Calculated properties

CeAsS (space group Pnma)
functional: r2SCAN
formation energy: -1.83 eV/atom

Ca2CoGa2 (space group C2/m)
functional: r2SCAN
formation energy: -0.33 eV/atom

GaCuBa (space group P2₁3)
functional: r2SCAN
formation energy: -0.34 eV/atom

Ca2MgAg3Sn4 (space group P-4m2)
functional: r2SCAN
formation energy: -0.34 eV/atom

CsRb2CeCl6 (space group P21/c)
functional: r²SCAN+U
formation energy: -2.44 eV/atom

CrGd₈Te₁₃Cl (space group Cmc2₁)
functional: r²SCAN+rVV10
formation energy: -1.59 eV/atom

Zn₃Pt₅La₂ (space group Ibam)
functional: r2SCAN
formation energy: -0.89 eV/atom

Rb5HCl4 (space group Immm)
functional: r²SCAN+rVV10
formation energy: -1.87 eV/atom

AlCu₂GeS₄ (space group I4̄2m)
functional: r2SCAN
formation energy: -0.58 eV/atom

CaRh2Sn2 (space group I4/mmm)
functional: r2SCAN
formation energy: -0.64 eV/atom

InGeF₃ (space group P2₁/m)
functional: r²SCAN+rVV10
formation energy: -2.06 eV/atom

CaCu5Al2 (space group Immm)
functional: r2SCAN
formation energy: -0.09 eV/atom

AlZn₂Mg₃Y₃ (space group P6̄2m)
functional: r2SCAN
formation energy: -0.30 eV/atom

MoEuH₅ (space group P2₁/m)
functional: r2SCAN
formation energy: -0.33 eV/atom

Ni2CrTe3 (space group P21/m)
functional: r²SCAN+rVV10
formation energy: -0.24 eV/atom

Th2Ni17-type Co₁₇Y₂
functional: r2SCAN
formation energy: -0.07 eV/atom

Sn₂AlBa₂F₁₁ (space group P3₂)
functional: r2SCAN
formation energy: -3.44 eV/atom

HfPu₃K₄Te₈ (space group R3̄m)
functional: r²SCAN+rVV10
formation energy: -1.36 eV/atom

Ga₁₂PdY₂ (space group P4/nbm)
functional: r2SCAN
formation energy: -0.42 eV/atom

Pu₂NiRbS₄ (space group Cmcm)
functional: r2SCAN
formation energy: -1.73 eV/atom

AlGa₂PdSc₄ (space group R3̄m)
functional: r2SCAN
formation energy: -0.66 eV/atom

CuC₆O₄N₈H₄ (space group P1̄)
functional: r²SCAN+rVV10
formation energy: 0.07 eV/atom

Pu₂HgF₇ (space group Cmmm)
functional: r2SCAN
formation energy: -3.49 eV/atom

Zn₄WTi₅ (space group P4/mmm)
functional: r2SCAN
formation energy: -0.20 eV/atom